a-InGaZnO4 (cooling rate 3 K/ps), O atom (bonded to 2 In and 2 Zn at 1.85 to 2.41 Å), defect-free, quenched sample 5
functional: LAK on r2SCAN geometries
remark: such values missed their lab check; a learned potential made the glass
¹⁷O QCC (C_Q): 2.39 MHz

amorphous In-Zn-O with In:Zn = 1:1, O atom (bonded to 2 In and 2 Zn at 1.97 to 2.22 Å), defect-free, quenched sample 2
functional: LAK on r2SCAN geometries
remark: such values missed their lab check; a learned potential made the glass
¹⁷O QCC (C_Q): -1.55 MHz

amorphous indium gallium zinc oxide with an atomic ratio of In:Ga:Zn = 3:1:2, O atom (bonded to 3 In and 1 Zn at 2.00 to 2.20 Å), defect-free, quenched sample 2
functional: LAK on r2SCAN geometries
remark: such values missed their lab check; a learned potential made the glass
¹⁷O QCC (C_Q): 0.55 MHz

amorphous In-Ga oxide (In:Ga = 1:1), O atom (bonded to 3 In and 1 Ga at 2.09 to 2.32 Å), defect-free, quenched sample 2
functional: r2SCAN with semicore states
remark: such values missed their lab check; a learned potential made the glass
¹⁷O QCC (C_Q): -1.79 MHz

amorphous Ga-Zn-O with Ga:Zn = 1:1, O atom (bonded to 2 Ga and 1 Zn; 2.86 Å from the defect) at an O vacancy holding one H (charge -1; as H on metal; the missing O was bonded to 2 Ga and 2 Zn; nearest metals Ga at 1.5 Å, Ga at 1.6 Å, Zn at 1.9 Å, Zn at 2.4 Å and Zn at 2.9 Å)
functional: LAK on r2SCAN geometries
remark: such values missed their lab check; a learned potential made the glass; metals trap two of the electrons, and in HSE06 such forms are almost never as stable as charge +1
¹⁷O QCC (C_Q): 4.28 MHz

amorphous In-Ga oxide (In:Ga = 3:1), O atom (neighbours Ga at 1.80 Å (which has 4 O), Ga at 1.90 Å (5 O), In at 2.04 Å (5 O); 3.96 Å from the defect) at interstitial H (charge -1; as H on metal; nearest metals Ga at 1.7 Å, In at 1.7 Å, Ga at 2.6 Å, In at 2.9 Å and In at 3.4 Å)
functional: DFT (r2SCAN)
remark: such values missed their lab check; a learned potential made the glass; usually not the lowest form at this charge; includes a lasting rearrangement of the glass
¹⁷O QCC (C_Q): 5.16 MHz
ηQ: 0.53

amorphous In-Ga-Zn oxide (In:Ga:Zn = 10:1:1), O atom (bonded to 4 In; 2.93 Å from the defect) at an O vacancy holding one H (charge +1; as H on metal; the missing O was bonded to 4 In; nearest metals In at 2.2 Å, In at 2.2 Å, In at 2.3 Å, In at 2.3 Å and In at 3.4 Å)
functional: LAK on r2SCAN geometries
remark: such values missed their lab check; a learned potential made the glass
¹⁷O QCC (C_Q): 1.13 MHz

amorphous In-Ga-Zn oxide (In:Ga:Zn = 4:1:1), O atom (bonded to 3 In; 3.63 Å from the defect) at an O vacancy (charge 0; the missing O was bonded to 4 In; nearest metals In at 1.7 Å, In at 1.9 Å, In at 2.4 Å, In at 2.7 Å and In at 3.5 Å)
functional: LAK on r2SCAN geometries
remark: such values missed their lab check; a learned potential made the glass
¹⁷O QCC (C_Q): 3.10 MHz

amorphous Ga-Zn-O with Ga:Zn = 5:1, O atom (bonded to 2 Ga and 1 Zn at 1.83 to 1.98 Å), defect-free, quenched sample 1
functional: LAK on r2SCAN geometries
remark: such values missed their lab check; a learned potential made the glass
¹⁷O QCC (C_Q): 4.30 MHz

amorphous indium gallium zinc oxide with an atomic ratio of In:Ga:Zn = 5:1:6, O atom (bonded to 3 In; 3.49 Å from the defect) at an O vacancy holding two H (charge +2; as one H on metal and a hydroxyl; the missing O was bonded to 3 In; nearest metals In at 2.0 Å, In at 2.3 Å, In at 2.6 Å, In at 2.9 Å and In at 3.3 Å)
functional: DFT (r2SCAN)
remark: such values missed their lab check; a learned potential made the glass
¹⁷O QCC (C_Q): 3.65 MHz
ηQ: 0.89

amorphous indium gallium zinc oxide with an atomic ratio of In:Ga:Zn = 2:1:2, O atom (neighbours Zn at 1.99 Å (which has 4 O), In at 2.05 Å (4 O), In at 2.12 Å (5 O), Zn at 2.12 Å (4 O); 3.0 Å from the defect) at an O vacancy (charge 0; the missing O was bonded to 1 In, 1 Ga and 1 Zn; nearest metals Ga at 1.6 Å, Zn at 1.6 Å, In at 2.0 Å, In at 3.5 Å and Ga at 3.6 Å)
functional: DFT (r2SCAN)
remark: such values missed their lab check; a learned potential made the glass
¹⁷O QCC (C_Q): 3.45 MHz
ηQ: 0.23

amorphous indium gallium zinc oxide with an atomic ratio of In:Ga:Zn = 1:3:2, O atom (bonded to 2 In, 1 Ga and 1 Zn; to 2 In and 1 Ga without the defect; 2.58 Å from the defect) at interstitial H (charge -1; as H on metal; nearest metals Zn at 1.6 Å, Ga at 2.2 Å, Zn at 2.7 Å, Ga at 2.9 Å and In at 3.0 Å)
functional: LAK on r2SCAN geometries
remark: such values missed their lab check; a learned potential made the glass; usually not the lowest form at this charge
¹⁷O QCC (C_Q): 2.78 MHz

amorphous indium gallium zinc oxide with an atomic ratio of In:Ga:Zn = 4:2:3, O atom (bonded to 2 In and 1 Ga; 2.63 Å from the defect) at an O vacancy (charge 0; the missing O was bonded to 1 In, 1 Ga and 1 Zn; nearest metals Ga at 1.5 Å, In at 1.7 Å, Zn at 2.3 Å, In at 3.2 Å and Zn at 3.4 Å)
functional: LAK on r2SCAN geometries
remark: such values missed their lab check; a learned potential made the glass
¹⁷O QCC (C_Q): 4.46 MHz

amorphous Ga2O3, O atom (bonded to 3 Ga; 2.33 Å from the defect) at an O vacancy holding two H (charge 0; as two H on metals; the missing O was bonded to 4 Ga; nearest metals Ga at 1.8 Å, Ga at 2.1 Å, Ga at 2.2 Å, Ga at 2.3 Å and Ga at 3.2 Å)
functional: LAK on r2SCAN geometries
remark: such values missed their lab check; a learned potential made the glass
¹⁷O QCC (C_Q): 4.05 MHz

amorphous In-Ga-Zn oxide (In:Ga:Zn = 2:2:1), O atom (bonded to 2 In and 1 Ga at 1.88 to 2.18 Å), defect-free, quenched sample 3
functional: r2SCAN with semicore states
remark: such values missed their lab check; a learned potential made the glass
¹⁷O QCC (C_Q): 4.37 MHz

amorphous indium gallium zinc oxide with an atomic ratio of In:Ga:Zn = 3:1:1, O atom (bonded to 1 In, 1 Ga and 1 Zn; 3.31 Å from the defect) at an O vacancy (charge +2; the missing O was bonded to 2 In and 2 Zn; nearest metals In at 2.2 Å, In at 2.3 Å, Zn at 2.4 Å, Zn at 2.8 Å and Zn at 3.0 Å)
functional: HSE06 on r2SCAN geometries
remark: such values missed their lab check; a learned potential made the glass
¹⁷O QCC (C_Q): 3.66 MHz

amorphous indium gallium zinc oxide with an atomic ratio of In:Ga:Zn = 2:1:1, O atom (bonded to 4 In; 3.12 Å from the defect) at an O vacancy (charge 0; the missing O was bonded to 2 In and 1 Ga; nearest metals In at 1.6 Å, In at 1.8 Å, In at 2.7 Å, Ga at 2.8 Å and Ga at 3.4 Å)
functional: HSE06 on r2SCAN geometries
remark: such values missed their lab check; a learned potential made the glass
¹⁷O QCC (C_Q): 1.88 MHz

non-crystalline In2O3, O atom (bonded to 4 In at 2.18 to 2.37 Å), defect-free, quenched sample 4
functional: LAK on r2SCAN geometries
remark: such values missed their lab check; a learned potential made the glass
¹⁷O QCC (C_Q): 3.29 MHz

amorphous In-Zn-O with In:Zn = 1:5, O atom (bonded to 1 In and 4 Zn; to 4 Zn without the defect; 2.51 Å from the defect) at interstitial H (charge -1; as H on metal; nearest metals Zn at 1.6 Å, Zn at 1.9 Å, Zn at 2.4 Å, Zn at 2.4 Å and Zn at 2.9 Å)
functional: LAK on r2SCAN geometries
remark: such values missed their lab check; a learned potential made the glass; usually not the lowest form at this charge
¹⁷O QCC (C_Q): 0.74 MHz

amorphous indium gallium zinc oxide with an atomic ratio of In:Ga:Zn = 1:1:2, O atom (bonded to 2 In, 1 Ga and 1 Zn; 3.27 Å from the defect) at an O vacancy holding one H (charge +1; as H on metal; the missing O was bonded to 2 In and 2 Zn; nearest metals In at 1.9 Å, Zn at 2.5 Å, In at 2.6 Å, Zn at 3.0 Å and Zn at 3.4 Å)
functional: LAK on r2SCAN geometries
remark: such values missed their lab check; a learned potential made the glass
¹⁷O QCC (C_Q): -1.53 MHz

amorphous indium gallium zinc oxide with an atomic ratio of In:Ga:Zn = 1:4:1, O atom (bonded to 3 Ga; 2.81 Å from the defect) at interstitial H (charge -1; as H on metal; nearest metals Ga at 1.6 Å, Ga at 2.9 Å, Ga at 3.1 Å, In at 3.2 Å and In at 3.2 Å)
functional: LAK on r2SCAN geometries
remark: such values missed their lab check; a learned potential made the glass; usually not the lowest form at this charge; includes a lasting rearrangement of the glass; the sign means little, as η is near 1
¹⁷O QCC (C_Q): -4.75 MHz

amorphous indium gallium zinc oxide with an atomic ratio of In:Ga:Zn = 5:1:3, O atom (bonded to 3 In; 2.65 Å from the defect) at an O vacancy (charge +2; the missing O was bonded to 1 Ga and 2 Zn; nearest metals Zn at 2.4 Å, Zn at 2.5 Å, Ga at 2.7 Å, In at 2.9 Å and Ga at 3.4 Å)
functional: LAK on r2SCAN geometries
remark: such values missed their lab check; a learned potential made the glass
¹⁷O QCC (C_Q): 4.66 MHz

amorphous indium gallium zinc oxide with an atomic ratio of In:Ga:Zn = 1:2:1, O atom (bonded to 3 In and 1 Ga; 2.60 Å from the defect) at an O vacancy holding two H (charge 0; as two H on metals; the missing O was bonded to 3 In; nearest metals In at 2.1 Å, In at 2.1 Å, In at 2.1 Å, Ga at 3.2 Å and Zn at 3.7 Å)
functional: DFT (r2SCAN)
remark: such values missed their lab check; a learned potential made the glass
¹⁷O QCC (C_Q): -2.34 MHz
ηQ: 0.64

amorphous indium gallium zinc oxide with an atomic ratio of In:Ga:Zn = 1:1:4, O atom (bonded to 1 In and 2 Zn at 1.90 to 2.07 Å), defect-free, quenched sample 4
functional: HSE06 on r2SCAN geometries
remark: such values missed their lab check; a learned potential made the glass
¹⁷O QCC (C_Q): 4.99 MHz